1. MnRuP2 (Pmc21), (010) surface, 12.2 Å film: r²SCAN+rVV10 (remark: doubtful: it includes the strain energy of another functional's geometry) specific surface energy 2.68 J/m²
2. Mg<sub>2</sub>Zn, (001) surface slab, thickness ~14 Å, In replacing the outermost Mg atoms: PBEsol mean nearest-neighbor separation 2.767 angstrom, thickness between the outermost atoms 12.16 angstrom, distance from a substituent to the closest unsubstituted atom of the slab 2.943 angstrom
3. trigonal Sn<sub>3</sub>S<sub>5</sub>Se (P3m1, trigonal), neutral missing S atom (site 1 of 5), 36-atom simulation cell: HSE06 theoretical largest eigenvalue gap in the neighborhood of the Fermi level 1.187 eV, theoretical energy separation between the highest filled and lowest empty states 1.187 eV
4. CdZn11 (Pmm2), neutral Zn vacancy (site 4 of 7), 24-atom cell, Zn-rich: PBE energy of formation 0.20 eV
5. Li3AgPCl (R3m), (11-20) surface, 7.1 Å film: PET-OMat-S (machine-learned potential) specific surface energy 0.24 J/m²
6. GeSi4C (Imm2), (010) surface, 3.7 Å film: revPBE vacuum work function 4.53 eV
7. tetragonal PbSnO<sub>2</sub> (P4mm, tetragonal), two-dimensional crystal, 2 ML: HSE06@PBE theoretical band gap 2.06 eV
8. Pd2TeSeS2 (P21, No. 4): B3LYP (remark: doubtful: it includes the strain energy of another functional's geometry) energy relative to the composition-weighted average of PdSeS and PdTeS in their Pca21 forms 7.500 meV atom⁻¹
9. rhombohedral Au<sub>2</sub>CdHfSn<sub>2</sub> (R3m, rhombohedral), (11-20) facet, d<sub>slab</sub> = 6.9 Å: PBE mean nearest-neighbor separation 2.807 angstrom, film thickness (nucleus to nucleus) 5.133 angstrom, shortest interatomic distance d<sub>min</sub> 2.689 angstrom
10. B2 AuMg, neutral missing Au atom, 32-atom simulation cell: PBEsol N(E) within ~0.4 eV of E<sub>F</sub> 0.280 states/eV per atom
11. TaPbS2 (P63/mmc): PBE (remark: doubtful) N(E) within ~0.4 eV of E<sub>F</sub> 0.307 states/eV per atom
12. face-centered cubic Ru, neutral C interstitial defect, 27-atom simulation cell: LDA N(E) within ~0.4 eV of E<sub>F</sub> 0.924 states/eV per atom
13. orthorhombic PtPdSi<sub>2</sub> (Pmc2<sub>1</sub>, orthorhombic), (010) facet, d<sub>slab</sub> = 6.1 Å: PBE N(E) within ~0.2 eV of E<sub>F</sub> 0.459 states/eV per atom
14. rhombohedral CdPb (R-3m, rhombohedral): PBEsol N(E) within ~0.2 eV of E<sub>F</sub> 0.433 states/eV per atom
15. In3GaSe3S (Pm): r²SCAN+rVV10 compression modulus 29 GPa
16. rhombohedral Zn<sub>2</sub>HfGeO<sub>6</sub> (R3, rhombohedral): PBEsol electron effective mass 0.30 m_e
17. TiTaRe2 (Fm-3m), neutral Ti-on-Ta antisite, 32-atom cell, from the pure elements: PET-OMat-S (machine-learned potential) energy of formation 0.23 eV
18. D023 ZrAl<sub>3</sub> (I4/mmm, tetragonal), neutral Al on the Zr site, Al-rich case, periodic cell with 40 atoms: r2SCAN energy of formation 0.98 eV
19. TaRuN (P4/nmm), (100) surface, 7.6 Å film: PBE N(E) within ~0.2 eV of E<sub>F</sub> 0.519 states/eV per atom
20. trigonal Ga<sub>2</sub>AsSb (P3m1, trigonal), (11-20) facet, d<sub>slab</sub> = 4.2 Å: PBE theoretical band gap 1.53 eV; vs experiment: bulk GaAs0.5Sb0.5 (alloy, F-43m): band gap = 0.81 eV
21. InBi (P4/nmm), (001) surface, 5.0 Å film: LDA vacuum work function 4.79 eV
22. orthorhombic InGaN<sub>2</sub> (Pmc2<sub>1</sub>, orthorhombic), (010) facet, d<sub>slab</sub> = 5.8 Å: PBE electron affinity (EA) 4.23 eV
23. hexagonal TaSiC<sub>2</sub> (P6<sub>3</sub>mc, hexagonal), neutral missing C atom (next to 3 Si and 1 Ta), 32-atom cell, μ<sub>i</sub> = μ<sub>i</sub>(pure element): PBE energy of formation 1.96 eV
24. SnSiP<sub>2</sub>, two-dimensional crystal: PBEsol theoretical band gap 1.14 eV